Computed values

(101)-oriented BaCaGa surface (space group P4/nmm, tetragonal), 4.3-Å-thick slab
functional: vdW-DF3-opt2
WF: 2.62 eV

(010)-oriented Fe5Ir surface (space group Cmmm, orthorhombic), 13.0-Å-thick slab
functional: r2SCAN
WF: 3.59 eV

(100)-oriented SrLaGe4 surface (space group I-4m2, tetragonal), 6.7-Å-thick slab
functional: HSE06
WF: 3.48 eV

(10-10)-oriented Ti2Ni3Cu3 surface (space group R32, rhombohedral), 3.9-Å-thick slab
functional: r2SCAN
WF: 4.03 eV

(101)-oriented CuInSn surface (space group P4_2/mmc, tetragonal), 10.9-Å-thick slab
functional: PBEsol
WF: 4.22 eV

SrAu2Al2 (space group I4/mmm), (100) surface, 6.5 Å film
functional: rev-vdW-DF2
WF: 3.77 eV

(100)-oriented LuCo2Ge2 surface (space group I4/mmm, tetragonal), 3.9-Å-thick slab
functional: HISS
WF: 4.42 eV

(110)-oriented TiAgAl2 surface (space group P4mm, tetragonal), 4.2-Å-thick slab
functional: LDA
WF: 4.25 eV

(11-20)-oriented SrIr2CuGa4 surface (space group R-3m, rhombohedral), 8.5-Å-thick slab
functional: HSE06
WF: 4.04 eV

ZrGa2Al3 (space group C2/c), (001) surface, 11.7 Å film
functional: r2SCAN+SOC
WF: 4.11 eV

(10-10)-oriented Sr6AlSb2 surface (space group P-62m, hexagonal), 7.5-Å-thick slab
functional: PBEsol
WF: 2.56 eV

(110)-oriented Ti2Al3 surface (space group P4/m, tetragonal), 17.7-Å-thick slab
functional: PBEsol
WF: 3.82 eV

(100)-oriented La2Rh2Au surface (space group P4/mbm, tetragonal), 3.7-Å-thick slab
functional: r2SCAN+D3(BJ)
WF: 2.70 eV

Hf2TaTe6 (space group C2/m, monoclinic), two-dimensional (2D) nanosheet, 2 ML
functional: rev-vdW-DF2
WF: 4.76 eV

PdNiTe (space group Pnma), (010) surface, 7.5 Å film
functional: TM
WF: 4.72 eV

(001)-oriented SrMgZn surface (space group P4/nmm, tetragonal), 8.0-Å-thick slab
functional: r2SCAN+rVV10+SOC
WF: 2.38 eV

(100)-oriented Ag2In3 surface (space group P4/mbm, tetragonal), 11.2-Å-thick slab
functional: r2SCAN
WF: 4.17 eV

RuB (space group P63/mmc), (10-10) surface, 4.9 Å film
functional: SG4
WF: 5.15 eV

Nb2AuC (space group R3m), (11-20) surface, 4.7 Å film
functional: BLYP
WF: 3.45 eV

La6Co2Pd, film, in (11-20) orientation,, ~14 Å thick ({10-10} of the parent hexagonal lattice)
functional: HSE06
WF: 2.64 eV

(100)-oriented CaMg5Ag2 surface (space group Immm, orthorhombic), 9.0-Å-thick slab
functional: PBEsol
WF: 3.26 eV

(001)-oriented Ta2WGe3Si3 surface (space group C2, monoclinic), 19.8-Å-thick slab
functional: r2SCAN
WF: 4.22 eV

(311)-oriented Au3Cu surface (space group Pm-3m, cubic), 6.0-Å-thick slab
functional: WC
WF: 4.79 eV

(010)-oriented LaAu6 surface (space group C2/c, monoclinic), 7.8-Å-thick slab
functional: HSE06
WF: 3.98 eV

Ta4SnC2P, (11-20) film, about 8 Å thick (on the ordered crystal's own axes)
functional: HSE06
WF: 4.20 eV

MgAg3Ga3, film, in (10-11) orientation,, thickness: approx. 13 Å, indexing: ordered cell, substitution: Li for outermost Ag
functional: PBEsol
WF: 3.55 eV

Mg4RhNi (space group P4/mmm), (110) surface, 8.8 Å film
functional: HSEsol
remark: doubtful
WF: 4.01 eV

(110)-oriented Mg3AuZn2 surface (space group P4/mmm, tetragonal), 7.0-Å-thick slab
functional: r2SCAN
remark: doubtful: the cells may differ in a second way, such as a distortion that only some of them made, so their differences needn't come from the stated change
WF: 4.10 eV

(110)-oriented Y6AsN2S2 surface (space group C2/m, monoclinic), 15.9-Å-thick slab
functional: r2SCAN
WF: 2.79 eV

MnAu3 (space group I4/mmm), (100) surface, 6.0 Å film
functional: LDA
WF: 4.89 eV

(11-20)-oriented HfNb2VN4 surface (space group P3m1, trigonal), 7.4-Å-thick slab
functional: r2SCAN
remark: doubtful
WF: 3.74 eV

AgCu (space group Cmmm), (001) surface, 12.4 Å film
functional: HSE06
WF: 3.98 eV